Calculated properties

Fe3Re5 (space group Cmmm) by DFT-PBEsol → isotropic shear modulus μ (Hill approximation) 172.4 GPa, Young's modulus E in the Hill approximation 446.2 GPa, Poisson's ratio (Hill) 0.294, longitudinal sound speed in the polycrystalline material 5.781 km s⁻¹, transverse acoustic velocity vT in polycrystalline form 3.123 km s⁻¹, Debye temperature (elastic) 442.5 K